1. La1 Pt4 Sn2 Y1 (P-6m2, hexagonal): r²SCAN formation energy -1.04 eV per atom
2. TlLaGeS4 (P21/m): r2SCAN+rVV10 electron density of states mass 0.74 m_e, effective density of conduction states at 300 K 1.6e+19 per cm³, distance to the next conduction band 0.55 eV, hole mass 0.88 m_e, hole density of states mass 2.1 m_e, effective density of valence states at 300 K 7.7e+19 per cm³
3. Pd5Pt2Au (C2/m): r²SCAN nearest neighbours (Pd–Pt) 2.70 Å, nearest neighbours (Pd–Pd) 2.72 Å, nearest neighbours (Pd–Au) 2.74 Å
4. As3 La8 P1 Se4 (R-3m, rhombohedral): r2SCAN+rVV10 electrons per atom (filled shells, La 5d) 2.0, electrons per atom (filled shells, La 4f) 0.2, band centre from the Fermi level (filled shells, La 4f) -2.36 eV, electrons per atom (filled shells, As 4s) 1.4, band centre from the Fermi level (filled shells, As 4s) -10.56 eV, electrons per atom (filled shells, As 4p) 3.7